r2SCAN+U run on CrCu3Rb2F12 [C2/m] finished: F 2p electron count per atom (filled states) = 5.7, occupied F 2p band center relative to the valence band maximum = -3.04 eV
DFT (r2SCAN) run on In2Pt4LaCa [P-6m2] finished: real part of the relative permittivity at 633 nm = -4.5, Im(ε) at 633 nm = 11
r2SCAN+rVV10 run on CdTlAsCl6 [P312] finished: electron density-of-states effective mass = 3.0 mₑ, electron effective density of states (Nc) at 300 K = 1.3e+20 cm⁻³, CB1–CB2 separation = 0.19 eV, hole effective mass m_p* = 1.4 mₑ, hole density-of-states effective mass = 1.4 mₑ, effective DOS N_v (T = 300 K) = 4.2e+19 cm⁻³
DFT (r2SCAN) run on AuEuGe [Imm2] finished: ratio of absorption cross-section to particle volume for a small sphere suspended in water at wavelengths of 400 to 700 nm = 13 μm²/μm³, ratio of absorption cross-section to particle volume for a small sphere suspended in water at wavelengths of 700 to 1350 nm = 6.0 μm²/μm³
DFT (r2SCAN) run on PtZr6Sb2 [P-62m] finished: DOS(E_F) (with SOC) = 0.64 per eV per atom
DFT (r2SCAN) run on RhNiMgSc [P4mm] finished: Sc 3d electron count per atom (filled states) = 1.9, mean energy of the filled scandium 3d states measured from the Fermi level = -2.34 eV, Ni 3d electron count per atom (filled states) = 9.0, mean energy of the filled nickel 3d states measured from the Fermi level = -1.80 eV, Rh 4d electron count per atom (filled states) = 8.6, mean energy of the filled rhodium 4d states measured from the Fermi level = -2.57 eV
hybrid DFT (HSE06) run on Al2MnI2Br6 [C2/m] finished: calculated band-gap energy = 4.37 eV
DFT (r2SCAN) run on Ag4Sc3Ge2Si2 [Immm] finished: electric field gradient (EFG) V_zz at silver nuclei = -2.85 ×10²¹ V/m², (V_xx − V_yy)/V_zz at the Ag site = 0.16, electric field gradient (EFG) V_zz at germanium nuclei = 8.12 ×10²¹ V/m², (V_xx − V_yy)/V_zz at the Ge site = 0.20, absolute value of eQV_zz/h at the germanium nucleus = 38.5 MHz, highest nuclear quadrupole resonance frequency of germanium = 6.39 MHz
DFT (r2SCAN) run on GaIn2F8 [C2/m] finished: Bader partial charge averaged over In sites = 2.00 e, Bader partial charge averaged over Ga sites = 2.19 e, Bader partial charge averaged over F sites = -0.77 e
r2SCAN+U run on HfMn2F8 [C2/m] finished: electron density-of-states effective mass = 0.62 mₑ, electron effective density of states (Nc) at 300 K = 1.2e+19 cm⁻³, energy distance to the next-lowest conduction band with the same spin orientation = 0.56 eV, hole effective mass m_p* = 46 mₑ, hole density-of-states effective mass = 21 mₑ, effective DOS N_v (T = 300 K) = 2.4e+21 cm⁻³
r2SCAN+rVV10 run on C7H8N2S [P21/c] finished: m* of holes at 6° from the normal to (100) = 9.4 mₑ, hole effective mass along b = 20 mₑ, m_h at 6° to [001] = 31 mₑ
DFT (r2SCAN) run on Sn2Mn3 [R-3m] finished: volume dependence of the magnetic moment, ∂ln m/∂ln V = 0.94, hydrostatic bulk modulus = 47.0 GPa